DFT results

r²SCAN+rVV10 predicts that CsPbPdCl6 [C2] has a Pd local moment of 0.53 μB.
r²SCAN+rVV10 gives K4ThPu3S8 [R-3m] a Th local moment of 0.05 μB and a Pu local moment of 4.94 μB.
DFT (r2SCAN) gives KSrRu2O8 [C2/m] a Ru local moment of 0.60 μB.
DFT (r2SCAN) predicts that ZrMnGe [P-62m] has a Zr local moment of -0.39 μB and a Mn local moment of 3.50 μB.